According to r2SCAN, Co4PtNi in P-6m2 has a density of 11.56 g/cm³, a mean nearest-neighbour (NN) spacing of 2.455 angstrom, a lattice parameter a of 2.576 angstrom, a cell parameter along the c axis of 12.24 angstrom and a mean bond length between the Pt site and its 12 nearest neighbours of 2.625 angstrom.
At the r2SCAN level, Hg2Zn3Te5 in I-4m2 (-1.5% biaxial strain in the (001) plane) shows an average volume per atom of 31 Å3/atom.
At the MACE-MPA-0 (machine-learned potential) level, Y3Ni2Hg3 in P-62m shows a shear modulus (VRH average) of 27.63 GPa, a Young's modulus E in the Hill approximation of 73.01 GPa, a C11 of 106.2 GPa, a C12 of 54.29 GPa, a C13 of 48.73 GPa and a C33 of 97.07 GPa.
According to SevenNet-0 (machine-learned potential), pyrite-type PbO2 in Pa-3 has a formation energy of -0.8 eV atom⁻¹. In the lab, PbO2 (rutile, P42/mnm) shows a formation enthalpy of -277 kJ/mol (298 K).
At the PBEsol level, KAgCl3 in R-3c (started as R3c) shows a real part of the complex refractive index at 589 nm of 0.813, an optical extinction coefficient at a wavelength of 589 nm of 0.903, a real part of the complex refractive index at 193 nm of 1.794 and an optical extinction coefficient at a wavelength of 193 nm of 0.398.
According to vdW-DF-C09, HfMoCN in P3m1 has a density of states within about 0.2 eV of the Fermi energy of 0.380 states/eV per atom.
At the BLYP level, PdNiGe2 in P21/m (-2.4% uniaxial strain along [001]) shows a density of states within about 0.2 eV of the Fermi energy of 0.325 states/eV per atom.
At the r2SCAN level, Ta2Nb9 in C2/m (+1.5% uniaxial strain along [001]) shows an average volume per atom of 18 Å3/atom.
According to PBEsol+DMFT, ReCoSi in P-62m has a largest local d moment surviving at long times in the paramagnet of 0.219 Bohr magnetons, a max. instantaneous d moment of 1.385 Bohr magnetons and a m*/m_band of 1.301.
According to PET-MAD-S 1.6 (machine-learned potential), 2H-SrNiO3 (+0.8% biaxial strain in the (11-20) plane) has an average volume per atom of 12 Å3/atom.
At the r²SCAN-L level, VNb2S3Se3 in P3m1 (remark: doubtful: it includes the strain energy of another functional's geometry) shows a formation energy of -1.0 eV atom⁻¹.
At the r2SCAN level, Sr2VSe4 in I4/mmm shows a magnetization M of 0.2 μB/atom.